First-principles data

Neutral interstitial O (O_i) in Mg2HgZn2Se5 (Cm, monoclinic) (30-atom cell, chemical potentials of the pure elements) was studied in DFT-PBEsol, where its formation energy equals -0.59 eV.

Ca substituting for Co in Heusler MnCo2Si (Fm-3m) (1 in 16) was studied in DFT-r2SCAN, where its lattice constant a equals 5.663 Å, its mean distance from the doped site to its 8 nearest neighbours equals 2.589 Å and its change in volume per atom equals 4.321 %.

titanite-type CaAlTaO5 was studied in DFT-HSE06, where its computed widest gap near the Fermi level equals 5.502 eV and its computed gap between filled and empty levels equals 5.502 eV.

the CaCo2P2 (1 0 0) surface (P4/nmm, tetragonal) (7.7-Å-thick slab) was studied in BEEF-vdW, where its density of states within about 0.2 eV of the Fermi level equals 0.819 states/eV per atom.